DFT results

* Ir4Si3Te (P21/c): DFT (r2SCAN) crystal density 12.02 g/cc, signed distance to the hull of all other phases (positive above) 89 meV atom⁻¹, cohesion energy 6.15 eV/atom, density of states at the Fermi level 0.22 per eV per atom
* Ac5Mg2AlSi2N10 (P21/m): r2SCAN+rVV10 crystal density 7.95 g/cc, signed distance to the hull of all other phases (positive above) 15 meV atom⁻¹, cohesion energy 5.65 eV/atom